With PBEsol, we obtain for La₆P₄SeS (C2/m) a density of states within about 0.4 eV of the Fermi energy of 0.311 states/eV per atom, a G_VRH of 45.21 GPa, a Young's modulus (Voigt–Reuss–Hill average) of 114.0 GPa, a max. Γ phonon freq. (computed cell) of 272.1 cm-1, a ΔH_mix relative to La₃P₂S (P3̄m1) and La₃P₂Se (P3̄m1) of 2.671 meV atom⁻¹ and a ν (Hill average) of 0.261.

With PBEsol, we obtain for Nb₄CuAl (I422) a density of states within about 0.4 eV of the Fermi energy of 0.900 states/eV per atom and a max. Γ phonon freq. (computed cell) of 404.7 cm-1.

Calculations on Sc₆NiRu₂Ir₃ (C2/m) (uniaxially strained by +3% along [010], zero transverse strain) with r²SCAN yield a density of states within about 0.4 eV of the Fermi energy of 0.346 states/eV per atom, an energy relative to the unstrained structure of 11.95 meV atom⁻¹ and a σ_uniaxial (tensile > 0) of 7.559 GPa.

With PBEsol, we obtain for TaNbPt2S6Se2 (Cm) a density of states within about 0.4 eV of the Fermi energy of 0.421 states/eV per atom.